Calculated properties

Hg2Mg2Se3S in Pm was studied in M06-SX (remark: doubtful: it includes the strain energy of another functional's geometry), where its mixing energy relative to MgHgSe2 and MgHgS2 in the Pmn21 structure equals 14.53 meV per atom.